Calculated properties

According to ωB97X-D3(BJ), the transition state of the gas-phase ligand exchange SiH3N(CH3)2 + TiCl4 → SiH2ClN(CH3)2 + TiHCl3 (singlet path) has an absolute value of the imaginary frequency of 232 1/cm, an internuclear distance R(N–Ti) of the additional bond between the two reactant fragments of 2.28 Å, a Mayer bond order (MBO) of the additional N–Ti bond linking the reactants of 0.39, an internuclear distance R(Si–Ti) of the additional bond between the two reactant fragments of 2.72 Å, a Mayer bond order (MBO) of the additional Si–Ti bond linking the reactants of 0.29 and a net charge of the first reactant fragment from Hirshfeld population analysis of 0.17 e.

According to ωB97X-D3(BJ), the TS of the ligand exchange TaH3F2(g) + SiH4(g) → TaH4F(g) + SiH3F(g) (on the singlet potential energy surface) has an absolute value of the imaginary frequency of 273 1/cm, an internuclear distance R(Ta–Si) of the additional bond between the two reactant fragments of 2.68 Å, a Mayer bond order (MBO) of the additional Ta–Si bond linking the reactants of 0.36, an internuclear distance R(Ta–H) of the additional bond between the two reactant fragments of 2.22 Å, a Mayer bond order (MBO) of the additional Ta–H bond linking the reactants of 0.17 and a net charge of the first reactant fragment from Hirshfeld population analysis of -0.13 e.

According to ωB97X-D3(BJ), the transition state of the gas-phase abstraction Ta(N(CH3)2)5 + CH3 → Ta(CH3NCH2)(N(CH3)2)4 + CH4 (doublet-state reaction) has an absolute value of the imaginary frequency of 1452 1/cm, a net charge of the first reactant fragment from Hirshfeld population analysis of 0.06 e and a net spin population (α − β) on the first reactant moiety of 0.44.

According to ωB97X-V, the transition state of the gas-phase ligand exchange Ru(acac)2(CO)2 + AlCl3 → Ru(acac)Cl(CO)2 + Al(acac)Cl2 (singlet path, step 1 of 2; acac: acetylacetonate) has an absolute value of the imaginary frequency of 74 1/cm and a net charge of the first reactant fragment from Hirshfeld population analysis of 0.33 e.